Simulation summary

RPBE//rev-vdW-DF2 run on the reaction cyclo[CCH(O)CH2CH2CHCH]* + O* → cyclo[CCH(O)CH2CHCHCH]* + OH* on Ru(10-11) finished: energy barrier measured from the isolated adsorbed reactants = 1.37 eV
PBEsol ΔSCF on r2SCAN geometries run on HfZrO₄ (HZO) (No. 7), (Al_Zr + V_O) complex, polar orthorhombic phase, Hf and Zr in alternate (001) planes, charge -1, on the O site with 2 Hf at 2.12 to 2.24 Å and 2 Zr at 2.15 to 2.26 Å, atom: Al with 6 O at 1.90 to 2.13 Å, part of the defect (remark: such values missed their lab check, which had only other elements) finished: Al 2p XPS chemical shift vs. Al on the Hf site (q = -1) = -0.23 eV
ωB97M-V/SMD//B3LYP-D4 with no outer waters run on [Ti(C₆H₈N₃O₂)(OH)₃] in water, distorted octahedral, singlet, ligand bound by 1 amine N, 1 carboxyl O and 1 ring N, protonated at ring N; ligand, in any protonation state: L-histidinate finished: Ti–O(carboxyl) Wiberg bond index = 0.43, Wiberg bond index between Ti and the amine N of the ligand = 0.35, ligand ring N–Ti Wiberg bond order = 0.31, smallest Ti–O(hydroxide) Wiberg bond index (WBI) = 0.91, max. WBI(Ti–OH) = 0.97
transition-state theory on rev-vdW-DF2//r2SCAN+rVV10 run on amorphous Ta₂O₅ with 4.7 OH/nm², reaction O-H* + HfCpCl3 → O-Hf(C5H5)Cl2* + HCl (HfCpCl3 = trichloro(cyclopentadienyl)hafnium), 1.27 nm² periodic slab, gas held at 10 Pa (remark: this method missed its lab check on sticking probabilities; one patch of a glass that a learned potential made; other bonds change too; the slab has a lower form; with estimated vibrations) finished: decadic logarithm of the reverse reaction rate constant, k in s⁻¹, at 250 °C = 10.1, log10 of the reactive sticking probability at 250 °C = 0.0
LAK on r2SCAN geometries run on amorphous In-Zn oxide (In:Zn = 1:2), H atom (neighbours Zn at 1.71 Å (which has 4 O), Zn at 1.85 Å (3 O), In at 1.96 Å (4 O); nearest O at 2.42 and 2.52 Å) at an O vacancy holding two H (charge +1; as two H on metals; the missing O was bonded to 1 In and 3 Zn; nearest metals Zn at 1.7 Å, In at 1.9 Å, Zn at 2.2 Å, Zn at 2.7 Å and In at 3.2 Å) (remark: a learned potential made the glass; this form is never the stable one in HSE06) finished: integrated s spin density within the atom's PAW sphere = 0.095 electrons
r²SCAN run on a-InGaZnO₄ cooled at a rate of 3 × 10¹² K/s, O atom (bonded to 2 Ga and 1 Zn; 2.92 Å from the defect) at an O vacancy holding one H (charge -1; as H on metal; the missing O was bonded to 1 Ga and 2 Zn; nearest metals Ga at 1.8 Å, Zn at 2.0 Å, Zn at 2.7 Å, Ga at 3.0 Å and Ga at 3.3 Å) (remark: such values missed their lab check; a learned potential made the glass; metals trap two of the electrons, and in HSE06 such forms are almost never as stable as charge +1; includes a lasting rearrangement of the glass) finished: electric quadrupole coupling constant C_Q of the O-17 nucleus = 5.58 MHz, EFG tensor asymmetry = 0.23
r2SCAN+rVV10//rev-vdW-DF2 run on Al(N(CH₃)₂)3 + NiCl₂ → Al(N(CH₃)₂)3Cl + NiCl (all species adsorbed, NiAl(110), Al/Ni termination) (remark: the same calculation in rev-vdW-DF2 missed its lab check; only an estimate, as no saddle converged) finished: energy barrier measured from the isolated adsorbed reactants = 1.08 eV
r2SCAN-D4//ωB97X-D3(BJ) run on gas-phase dissociative ionization e⁻ + Ta(OEt)2 → Ta(OEt)⁺ + OEt + 2 e⁻ (remark: not checked against measurements; a ground state's spin is unsure; a structure keeps a stray imaginary mode) finished: thermochemical threshold E_th(0 K) = 11.61 eV